Simulation summary

| Compound | Symmetry | Case | Theory | Remark | Result |
|---|---|---|---|---|---|
| hexagonal Zn₂Mo₃O₈ (zinc molybdenum oxide) | P6₃mc, #186 | Pb_Mo, 1-in-6 replacement | r²SCAN | doubtful: the cells may differ in a second way, such as a distortion that only some of them made, so their differences needn't come from the stated change | change in volume per atom 2.249 % |
| tetragonal HfZrNb₄Al₈ intermetallic | P4/mmm, #123 | - | DFT-LDA | - | density of states within about 0.4 eV of the Fermi level 0.451 states/eV per atom |
| monoclinic Pd₂CoCuO₄ (palladium cobalt copper oxide) | P2/m, #10 | - | SOGGA11 | - | density of states within about 0.4 eV of the Fermi level 0.618 states/eV per atom; spin polarisation near the Fermi level -15.20 %; largest spin moment on one atom 0.539 μB |
| hexagonal TiTaAlN (titanium tantalum aluminum nitride) | P6̄m2, #187 | - | HSE12s+SOC | - | computed band gap 0.0 eV |
| tetragonal MgZnGaAl₂ intermetallic | I4mm, #107 | In_Al, 1-in-10 replacement | SevenNet-0 (machine-learned potential) | - | substitution energy 0.4 eV |
| rhombohedral PtBi₂Se (platinum bismuth selenide) | R3̄m, #166 | V_Bi×, 28-atom supercell | r²SCAN | - | density of states within about 0.4 eV of the Fermi level 0.448 states/eV per atom |
| tetragonal CoPt intermetallic | I4₁/amd, #141 | (101) facet, 10.0 Å slab | HSE | doubtful: the cells may be in different spin or electronic states, so their differences needn't come from the stated change | net magnetic moment 1.3 μB/atom |
| RhPt₅ intermetallic | - | thin film exposing the (100) face, thickness of about 10 Å, with substitution of the outermost Pt by Ir | HSE | - | work function 5.8 eV |
| monoclinic PdNi₄ intermetallic | C2/m, #12 | (100) facet, 10.8 Å slab | PBEsol+DMFT | - | largest lasting moment of a d shell in the paramagnet 0.777 μB; largest instantaneous moment of a d shell 1.046 μB; mass enhancement of the quasiparticles 2.898 |
| tetragonal Ca₃Ir₄Si₄ (calcium iridium silicide) | I4̄2m, #121 | Co_Ir, 1-in-12 replacement | r²SCAN | - | lattice constant a 7.395 Å; lattice constant c 7.392 Å; mean distance from the doped site to its 4 nearest neighbours 2.304 Å; change in volume per atom -1.122 % |
| rhombohedral LaFe₃B₄O₁₂ | R32, #155 | S_O (site 3 of 3), with 8.33% sulfur | r2SCAN+rVV10 | not the ground state | net spin moment of the cell 15 μB; largest spin moment on one atom 4.068 μB |
| cubic Ba₂GaSn₆ intermetallic | Fm3̄m, #225 | Al_Ga, 1-in-4 replacement | r2SCAN+SOC | - | substitution energy 0.2 eV |
| NbW3Mo2 | Imma | (110) surface, 4.0 Å film | r2SCAN+SOC | doubtful: it includes the strain energy of another functional's geometry | surface energy 3.3 J/m2 |
| cubic NbMo₃ intermetallic | Fm3̄m, #225 | (110) facet, 11.2 Å slab | HSE | - | computed band gap 0.0 eV |
| orthorhombic Mg₃Ta₂TiOs₆ intermetallic | Cmmm, #65 | - | vdW-DF-cx | - | formation energy -0.1 eV/atom |
| HfSnS4 | C2/c | sheet, 2 layers | rVV10 | - | electron affinity 5.9 eV |